Calculated properties

Q: What does r2SCAN+rVV10 give for CrVO4H2 (Pmn21)?
A: The free path beyond which half of the heat is carried at 300 K by the Boltzmann equation in r2SCAN is 27.2 nm and the share of the heat-carrying phonons' scattering that is by four-phonon collisions at 300 K by the Boltzmann equation in r2SCAN is 4.6 %.

Q: What does r2SCAN+rVV10 give for VMg3S4 (P63/mmc)?
A: The free path beyond which half of the heat is carried at 300 K by the Boltzmann equation in r2SCAN is 20.6 nm and the share of the heat-carrying phonons' scattering that is by four-phonon collisions at 300 K by the Boltzmann equation in r2SCAN is 8.0 %.

Task: estimate the r2SCAN result for Eu2HoTaO6 (P21/c).
Answer: free path beyond which half of the heat is carried at 300 K by the Boltzmann equation in r2SCAN 41.0 nm and share of the heat-carrying phonons' scattering that is by four-phonon collisions at 300 K by the Boltzmann equation in r2SCAN 7.0 %

Q: What does r2SCAN give for Pt3CaO6 (Immm)?
A: The free path beyond which half of the heat is carried at 300 K by the Boltzmann equation in r2SCAN is 42.0 nm, the share of the heat-carrying phonons' scattering that is by four-phonon collisions at 300 K by the Boltzmann equation in r2SCAN is 4.7 % and the ratio of the lattice thermal conductivity to the linear expansion at 300 K in r2SCAN is 2.78 MW/m.

Q: What does r2SCAN give for ZnTlCsSiTe4 (C2/c)?
A: The free path beyond which half of the heat is carried at 300 K by the Boltzmann equation in r2SCAN is 3.2 nm and the share of the heat-carrying phonons' scattering that is by four-phonon collisions at 300 K by the Boltzmann equation in r2SCAN is 27.4 %.

Task: estimate the r2SCAN+rVV10 result for In7As5S3 (P3m1).
Answer: free path beyond which half of the heat is carried at 300 K by the Boltzmann equation in r2SCAN 18.9 nm, share of the heat-carrying phonons' scattering that is by four-phonon collisions at 300 K by the Boltzmann equation in r2SCAN 23.4 % and share of the lattice thermal conductivity in r2SCAN with dispersion forces at 300 K that is left in grains of 50 nm 73 %

Q: What does r2SCAN give for Zr3Sr4O10 (Pbca)?
A: The free path beyond which half of the heat is carried at 300 K by the Boltzmann equation in r2SCAN is 23.7 nm, the mean lattice thermal conductivity with one isotope of each element at 300 K by the Boltzmann equation in r2SCAN is 2.21 W/(m K) and the share of the heat-carrying phonons' scattering that is by four-phonon collisions at 300 K by the Boltzmann equation in r2SCAN is 8.7 %.

Q: What does r2SCAN give for indium beta-alumina (Al11InO17)?
A: The free path beyond which half of the heat is carried at 300 K by the Boltzmann equation in r2SCAN is 16.3 nm and the share of the heat-carrying phonons' scattering that is by four-phonon collisions at 300 K by the Boltzmann equation in r2SCAN is 12.0 %.

Task: estimate the r2SCAN result for GdNbO4 (C2/c).
Answer: free path beyond which half of the heat is carried at 300 K by the Boltzmann equation in r2SCAN 18.9 nm and share of the heat-carrying phonons' scattering that is by four-phonon collisions at 300 K by the Boltzmann equation in r2SCAN 8.8 %

Q: What does r2SCAN give for wollastonite-2M (CaSiO3)?
A: The free path beyond which half of the heat is carried at 300 K by the Boltzmann equation in r2SCAN is 38.5 nm and the share of the heat-carrying phonons' scattering that is by four-phonon collisions at 300 K by the Boltzmann equation in r2SCAN is 8.0 %.

Task: estimate the r2SCAN+rVV10 result for SnSb2Te4 (R3m).
Answer: free path beyond which half of the heat is carried at 300 K by the Boltzmann equation in r2SCAN 9.9 nm and share of the heat-carrying phonons' scattering that is by four-phonon collisions at 300 K by the Boltzmann equation in r2SCAN 9.3 %